DFT results

crystal & space group & case & method & remark & result \\
\hline
rhombohedral indium aluminum oxide (InAlO$_3$) & No. 155 & ε$_{biax}$ = -4.5% in the (0001) plane, all other strains zero & PET-MAD-S 1.6 (machine-learned potential) & - & energy relative to the unstrained cell 81.15 meV/atom; mean in-plane stress, positive in tension -30.34 GPa \\
GeBi2Sb2Se7 & P-3m1 & - & HSE06@PBE & doubtful: the step to a band edge, which was taken from another method's bands, may not hold here & calculated smallest direct gap 0.271 eV \\
trigonal tantalum vanadium nitride (TaVN) & No. 156 & - & PET-OMAD-S (machine-learned potential) & - & bulk modulus 247 GPa \\
rhombohedral F$_2$H$_2$InSc & No. 160 & - & rev-vdW-DF2 & - & hole mass (harmonic mean over directions) 0.613 m_e \\